Within MACE-MPA-0 (machine-learned potential), Nb3Au2 [I4/mmm] (+2.4% biaxial strain in the (001) plane) is found to have an energy difference ΔE with respect to the unstrained lattice of 16.71 meV atom⁻¹ and an average in-plane normal stress (+ tensile, − compressive) of 5.982 GPa.
SrCd3Ga [I4mm, #107] was studied in HSE12, where its calculated band gap equals 0.00 eV.